Sr3PtTe4 in C2/m was studied in r2SCAN+rVV10, where its theoretical E_gap equals 0.00 eV. LaV3O6 in P21/c was studied in DFT-HSE06, where its theoretical E_gap equals 2.70 eV. rhombohedral Rh3Te8 in R-3 was studied in DFT-r2SCAN, where its theoretical E_gap equals 0.00 eV. Within DFT-HSE06, monoclinic PbZnO2(OH)2 in P21/c is found to have a theoretical E_gap of 1.81 eV. L10 TaIr was studied in DFT-r2SCAN, where its theoretical E_gap equals 0.00 eV. Within r2SCAN+rVV10, rhombohedral NiMnS2 in R3m is found to have a theoretical E_gap of 0.00 eV. In the lab, CaI2 (P-3m1) shows a band gap of 6.0 eV. tetragonal calcium diiodide (CaI2) in P42/mnm was studied in DFT-HSE06, where its theoretical E_gap equals 4.46 eV. Y2CuTe4 in Fd-3m was studied in DFT-r2SCAN, where its theoretical E_gap equals 0.00 eV. Within r2SCAN+U, tetragonal SrAcFeReO6 in P4/mmm is found to have a theoretical E_gap of 1.37 eV. PtInSi2 in P21/m was studied in DFT-r2SCAN, where its theoretical E_gap equals 0.00 eV. cubic ZnPt3S4 in P-43n was studied in r2SCAN+rVV10, where its theoretical E_gap equals 0.37 eV. trigonal NbVS3 in P-3c1 was studied in r2SCAN+rVV10, where its theoretical E_gap equals 0.14 eV.